DFT results

Crystal & System & Method & Remark & Result \\
\hline
amorphous In-Ga-Zn-O (In:Ga:Zn = 4:1:1) & O atom (bonded to 3 In; 3.78 Å from the defect) at interstitial H (charge -1; as H on metal; nearest metals Ga at 1.6 Å, In at 2.8 Å, In at 3.1 Å, In at 3.3 Å and Ga at 3.3 Å) & DFT-r2SCAN & such values missed their lab check; a learned potential made the glass; usually not the lowest form at this charge & ¹⁷O quadrupole coupling C_Q (eQV_zz/h) -2.29 MHz; EFG asymmetry parameter η 0.82 \\
amorphous In-Ga-Zn-O (In:Ga:Zn = 2:1:3) & O atom (bonded to 1 In, 1 Ga and 1 Zn; 2.13 Å from the defect) at interstitial H (charge +1; as a hydroxyl; nearest metals Zn at 2.4 Å, In at 2.7 Å, In at 2.7 Å, Zn at 2.9 Å and Zn at 3.0 Å) & DFT-r2SCAN & such values missed their lab check; a learned potential made the glass & ¹⁷O quadrupole coupling C_Q (eQV_zz/h) 4.12 MHz; EFG asymmetry parameter η 0.52 \\
amorphous oxide of In and Zn in the atomic ratio 1:5 & O atom (bonded to 1 In and 3 Zn; 2.80 Å from the defect) at an O vacancy (charge +2; the missing O was bonded to 3 In and 1 Zn; nearest metals In at 2.3 Å, In at 2.4 Å, In at 2.7 Å, Zn at 2.8 Å and Zn at 3.2 Å) & LAK on r2SCAN geometries & such values missed their lab check; a learned potential made the glass & ¹⁷O quadrupole coupling C_Q (eQV_zz/h) 4.43 MHz \\
amorphous oxide of In and Ga in the atomic ratio 2:1 & O atom (bonded to 4 In at 2.06 to 2.22 Å), sample 4, generated by quenching, no defect introduced & HSE06 on r2SCAN geometries & such values missed their lab check; a learned potential made the glass & ¹⁷O quadrupole coupling C_Q (eQV_zz/h) 2.51 MHz \\